PET-OMat-S (machine-learned potential) run on zinc-blende SiGe (space group F-43m) finished: directionally averaged lattice thermal conductivity κL at 300 K = 114.5 W m⁻¹ K⁻¹, orientation-averaged phonon thermal conductivity at 300 K for isotopically pure material = 162.2 W m⁻¹ K⁻¹
DFT-PBEsol run on tetragonal Ti3Nb2Cu (space group No. 123) finished: volume = 15.9 Å³ per atom